crystal & symmetry & system & method & remark & result \\
\hline
delta-MoN & P63mc & +2% biaxial strain in the (0001) plane & LDA & doubtful: the average over energy may be far from the value at the Fermi level itself, and can even change the other way & density of states within about 0.4 eV of the Fermi level 0.396 states/eV per atom \\
HfZrN$_{2}$ & C2/m & chemically ordered, C2/m & GGA-PBE & - & density of states within about 0.4 eV of the Fermi level 0.306 states/eV per atom \\
Nb$_{8}$Ni$_{2}$SnSi & P422 & (110)-plane biaxial strain: +0.75% & vdW-DF & - & density of states within about 0.4 eV of the Fermi level 0.898 states/eV per atom \\
Pb3SnRu2O9 & P4/mmm & -1% biaxial strain in the (100) plane & GGA-PBEsol & - & density of states within about 0.4 eV of the Fermi level 0.377 states/eV per atom; spin polarisation near the Fermi level -14.55 %; largest spin moment on one atom 0.902 μB; energy relative to the unstrained cell 2.525 meV/atom; mean in-plane stress, positive in tension -3.239 GPa \\
Nb$_{2}$Re$_{2}$Se$_{7}$Te & Pm & (001)-plane biaxial strain: -1.5% & optB88-vdW & - & density of states within about 0.4 eV of the Fermi level 0.517 states/eV per atom \\
Ta$_{3}$Nb$_{4}$N$_{7}$ & I4/mmm & - & optB88-vdW & - & density of states within about 0.4 eV of the Fermi level 0.458 states/eV per atom \\
FePt$_{2}$Ni & Cmmm & (001)-plane biaxial strain: -1% & GGA-PBEsol & - & density of states within about 0.4 eV of the Fermi level 1.170 states/eV per atom; largest spin moment on one atom 2.933 μB; energy relative to the unstrained cell 3.537 meV/atom; mean in-plane stress, positive in tension -4.263 GPa \\
TaNb$_{5}$As$_{6}$ & P$\bar{6}$m2 & - & optB88-vdW & - & density of states within about 0.4 eV of the Fermi level 0.325 states/eV per atom \\
PtPd2Ni5Si8 & Pm & -3% biaxial strain in the (100) plane & r2SCAN+rVV10 & - & density of states within about 0.4 eV of the Fermi level 0.257 states/eV per atom \\
TiIr$_{3}$O$_{8}$ & Cmmm & +1% uniaxial deformation along [001] & GGA-PBE & - & density of states within about 0.4 eV of the Fermi level 0.414 states/eV per atom; energy relative to the unstrained cell 1.217 meV/atom; uniaxial stress, positive in tension 3.595 GPa \\
Pd$_{2}$NCl & P4$_{2}$ & keeping the Pd$_{2}$NBr lattice & GGA-PBE & - & density of states within about 0.4 eV of the Fermi level 0.568 states/eV per atom \\
Zr$_{2}$WMoS$_{8}$ & P3m1 & - & PBE+D3(BJ) & doubtful & density of states within about 0.4 eV of the Fermi level 0.157 states/eV per atom \\